DFT results

Formula  Symmetry  System  Theory  Remark  Surface energy [J/m²]
AgCoF4  Cmmm  (010) surface, 10.9 Å film  HSE06  not the ground state  0.13
KLiS  P4/nmm  (100) surface, 12.8 Å film  HSE06  -  0.43
BiSnCuAu(11-20) surface  P3m1  4.4 Å film  PBEsol  -  0.63
Cu4CaP2(001) surface  P4_2/mnm  5.6 Å film  r2SCAN  -  1.20
NbZr3Hf(010) surface  P-1  7.0 Å film  r2SCAN  -  1.66
Ir2Cr(001) surface  Cmcm  4.2 Å film  HSE12  doubtful: it includes the strain energy of another functional's geometry  2.81
SrHOCl(11-20) surface  P6_3mc  4.1 Å film  PBEsol  -  0.46
GaPtNb6(100) surface  I4/mmm  7.1 Å film  r2SCAN  -  2.12
ZnRhHf2(110) surface  P4/mmm  7.0 Å film  SevenNet-0 (machine-learned potential)  -  1.39
AlMoTaTi(110) surface  P4mm  11.5 Å film  HSE06  doubtful: it includes the strain energy of another functional's geometry  2.48
GeSiC(010) surface  Cm  6.6 Å film  HSE06  doubtful: it includes the strain energy of another functional's geometry  1.40
BaAg2Sn2  I4/mmm  (100) surface, 7.2 Å film  HSE06  doubtful: it includes the strain energy of another functional's geometry  0.73
SnPb4S2Se3(11-20) surface  R-3m  8.5 Å film  SevenNet-0 (machine-learned potential)  -  0.20
MgRhNiIn  F-43m  (110) surface, 4.4 Å film  r2SCAN  -  1.31
vacancy-ordered double perovskite PdRb2Br6(110) surface  -  10.9 Å film  HSE06  -  0.09
Ag2Ba2AsSb(11-20) surface  P-6m2  7.0 Å film  SG4  doubtful: it includes the strain energy of another functional's geometry  0.78
Ga2MgCa(110) surface  Fm-3m  7.3 Å film  r2SCAN  -  0.69
CuRu4Nb3(100) surface  I4/mmm  4.4 Å film  PET-MAD-S 1.6 (machine-learned potential)  -  2.30
MoHfSi4(110) surface  P4/mmm  6.8 Å film  MACE-MPA-0 (machine-learned potential)  -  1.67
VTiGe(001) surface  P4/nmm  14.0 Å film  PBEsol  -  2.15
NiNb2(101) surface  I4/mcm  11.4 Å film  HSE06  doubtful: it includes the strain energy of another functional's geometry  2.67
Pt2La2Ca(100) surface  P4/mbm  11.9 Å film  MACE-MPA-0 (machine-learned potential)  -  0.83
NiPtCo3Fe5(110) surface  P4mm  5.8 Å film  r2SCAN  -  2.40
NiFeMn2(100) surface  I-4m2  7.0 Å film  SOGGA  doubtful: it includes the strain energy of another functional's geometry  3.47